Calculated properties

CoNi6Ge (space group P-6m2), middle pair by HSE06 (remark: doubtful: the run may have ended in a false, metastable or unconverged electronic or spin state) => density of states N(E) averaged over approximately E_F ± 0.4 eV 0.371 states/eV per atom, spin polarisation near the Fermi level -42.43 %, total spin magnetic moment of the cell 12 μB